Simulation summary

According to HSE06, an O vacancy in a stack of orthorhombic Hf0.5Zr0.5O2 between TiN(111) electrodes (4.4 Å from the electrode's outer plane at interface 1, in the orthorhombic Hf0.5Zr0.5O2, at a site bonded to 2 Hf + 1 Zr, 6.3×10¹³ per cm²) (remark: one site in one model; includes a false magnetism of the electrode; unstable Bader basins) has a Bader electrons gained by the electrode from the defect of 0.36.